Calculated properties

[r²SCAN+rVV10] NiCu4Ag4 (space group I4/mmm, No. 139) (remark: doubtful: it includes the strain energy of another functional's geometry): formation enthalpy = 0.16 eV atom⁻¹
[DFT-PBEsol] Hf2TaSi2 (space group P4/mbm): formation enthalpy = -0.85 eV atom⁻¹
[HSE06+D3(BJ)] C12H4F4At2O2 (space group P-1, No. 2) (remark: doubtful: it includes the strain energy of another functional's geometry): formation enthalpy = -0.34 eV atom⁻¹
[rSCAN] CsNbO3 (space group P4mm) (remark: doubtful: it includes the strain energy of another functional's geometry): formation enthalpy = -2.70 eV atom⁻¹
[SOGGA] Ba2Ca2SbBiS (space group I4mm, No. 107): formation enthalpy = -1.34 eV atom⁻¹
[DFT-r2SCAN] PtNiCu2Al6 (space group P3m1, No. 156): formation enthalpy = -0.56 eV atom⁻¹
[r²SCAN+SOC] BaAg2AlTe4 (space group I-42m, No. 121) (remark: doubtful: it includes the strain energy of another functional's geometry): formation enthalpy = -0.73 eV atom⁻¹
[DFT-r2SCAN] BaFeSbO6 (space group P312, No. 149), spin-polarized, FM: formation enthalpy = -1.92 eV atom⁻¹
[MS2] HfZrNb2Ga2 (space group P4/mmm) (remark: doubtful: it includes the strain energy of another functional's geometry): formation enthalpy = -0.46 eV atom⁻¹
[DFT-PBEsol] ZrAlMoN3 (space group I4mm, No. 107): formation enthalpy = -1.15 eV atom⁻¹
[DFT-HSE06] PbS (lead sulphide) (space group Amm2, No. 38): formation enthalpy = -0.41 eV atom⁻¹ [measured: PbS (rocksalt, Fm-3m): formation enthalpy = -98.3 kJ/mol (300 K)]
[DFT-HSE06] ZrP12 (space group Fm-3m, No. 225): formation enthalpy = 0.87 eV atom⁻¹
[DFT-PBEsol] Mn4Co3Ni (space group P4/mmm, No. 123): formation enthalpy = 0.03 eV atom⁻¹
[DFT-HSE06] Mo2Ru7Co3 (space group Pm, No. 6) (remark: doubtful: it includes the strain energy of another functional's geometry): formation enthalpy = 0.11 eV atom⁻¹
[DFT-PBEsol] Fe3Mn2 (space group I4/mmm, No. 139): formation enthalpy = 0.05 eV atom⁻¹
[SCAN+rVV10] BaZrTi2O7 (space group C2): formation enthalpy = -3.51 eV atom⁻¹
[DFT-HSE06] LiZnIn2 (space group R-3m): formation enthalpy = -0.08 eV atom⁻¹
[DFT-r2SCAN] CsLaPb2O6 (space group P4/mmm): formation enthalpy = -1.79 eV atom⁻¹
[DFT-PBEsol] Cr3Al4Ga4 (space group Cm): formation enthalpy = -0.08 eV atom⁻¹
[DFT-r2SCAN] ZnN4H8Cl2 (space group C2/m, No. 12): formation enthalpy = -0.46 eV atom⁻¹
[rev-vdW-DF2] Pd4Cu2InGa (space group I4/mmm, No. 139): formation enthalpy = -0.41 eV atom⁻¹
[r²SCAN+D3(BJ)] RuBi4I2 (space group I4/m, No. 87): formation enthalpy = -0.32 eV atom⁻¹
[PBEsol+D3] NaAuTeSe2 (space group C2/c, No. 15) (remark: doubtful: it relaxed to a cell whose proportions differ from the given one's by over 8%): formation enthalpy = -0.27 eV atom⁻¹
[optB88-vdW] ordered Mo0.25W0.75Te2 (space group Cc, No. 9) (remark: doubtful: it includes the strain energy of another functional's geometry): formation enthalpy = -0.09 eV atom⁻¹